Calculated properties

LaScSbTe in R3m, No. 160, on the lattice of LaYSbTe | r2SCAN | N(E) within ~0.2 eV of E_F 0.542 states/eV per atom | average v_F 4.704 10⁵ m/s | direction-averaged Drude plasma frequency 3.447 eV | in-plane Drude plasma frequency 3.448 eV | Drude ħω_p (c-axis component) 3.444 eV | direction-averaged ρλ 21.86 10⁻¹⁶ Ω m²
Ti3ZnC in P63/mmc | PET-OMat-S (machine-learned potential) | formation energy from the elements -0.43 eV/atom